DFT results

N$_{6}$Sr [Fddd] | r²SCAN+rVV10 | computed minimum direct band gap: 4.16 eV
CaO$_{6}$SnTi$_{2}$ [Pmn2$_{1}$] | HSE06 | atomic volume: 11.9 Å^3/atom
orthorhombic B$_{2}$Ru | phonons alone in r²SCAN, at 300 K | electron mean free path λ (300 K): 8.9 nm | intrinsic (phonon-limited) resistivity ρ$_{e}$-ph at T = 300 K (r²SCAN plus SOC correction, if any): 28.38 μΩ·cm
MnSn$_{4}$ [I4/mmm] | r²SCAN+rVV10, for the best-conducting or the mean polarisation | lowest plasmon resonance energy (max-conductivity or avg. polarization): 13.87 eV
GeSc$_{5}$Te$_{5}$ [C2/m] | r²SCAN+rVV10 | minimum plasma energy over polarizations: 2.35 eV | second-largest principal plasma energy ħω_p as a fraction of the largest: 0.89 | flat-surface solar absorptance: 63 % | daylight transmittance at a film thickness of 10 nm: 35 % | plasmonic FOM (−Re ε/Im ε) at 633 nm: 0.00 | reflectance R at λ = 633 nm: 38 %
Ba$_{3}$Hf$_{2}$O$_{7}$ [I4/mmm] | B3LYP | static relative permittivity: 33.3
BCaIr [Cmce] | r2SCAN | current spin polarization (I$_{maj}$ − I$_{min}$)/(I$_{maj}$ + I$_{min}$): 0.00 % | smallest unscreened plasma frequency for any polarisation direction: 1.33 eV | largest principal plasma frequency: 3.64 eV | ρλ product: 29.4 10⁻¹⁶ Ω m² | ρ × λ (best axis): 19.7 10⁻¹⁶ Ω m² | resistivity–mean free path product along the least favorable axis: 94.0 10⁻¹⁶ Ω m²
Cu$_{2}$Sn [P6$_{3}$/mmc] | r2SCAN | second-largest principal plasma energy ħω_p as a fraction of the largest: 0.87 | flat-surface solar absorptance: 19 % | plasmonic FOM (−Re ε/Im ε) at 1550 nm: 0.22 | reflectance R at λ = 1550 nm: 80 % | absolute reflectance anisotropy between polarizations at 1550 nm: 6 points